Simulation summary

We ran r²SCAN on In2AlGaS6 (P1) (on the lattice of In2AlGaSe6) (remark: without LO-TO splitting) and found that its top optical phonon is 473 cm-1. When ZrNb2C2 (Immm) is calculated with MS1, the energy of formation is -0.67 eV/atom. When Ti$_{2}$Sn$_{2}$Te$_{3}$SSe$_{4}$ (P1) is calculated with PBEsol0, the theoretical smallest direct gap is 1.765 eV. We ran r²SCAN on Cr$_{7}$Ge (Pm$\bar{3}$) (+1% biaxial strain in the (001) plane, other dimensions held) and found that its mean distance to the nearest neighbour is 2.317 Å, its shortest distance from Cr to its first shell of neighbours is 2.230 Å and its longest distance from Cr to its first shell of neighbours is 2.802 Å.